{"formula": "CdHg2ZnTe4", "sg": "I-4, no. 82", "case": "In_Cd center, 1 in 4", "xc": "r²SCAN+D4+SOC", "remark": "doubtful: it includes the strain energy of another functional's geometry", "substitutional energy [eV]": 0.87}
{"formula": "TaW2Mo2C5", "sg": "P3m1, no. 156", "case": "substitutional vanadium impurity at the W site (site 1 of 2), 1 in 8", "xc": "PET-OMAD-S (machine-learned potential)", "substitutional energy [eV]": 0.04}
{"formula": "Hf3P2", "sg": "Pnma", "case": "Nb substituting for Hf (site 1 of 3), 1 in 24", "xc": "DFT (PBEsol)", "substitutional energy [eV]": 0.63}
{"formula": "ordered W0.25Mo0.75S2", "sg": "Pmm2, no. 25", "case": "Sc_Mo center (site 2 of 3), 1 in 6", "xc": "optB88-vdW", "substitutional energy [eV]": 0.25}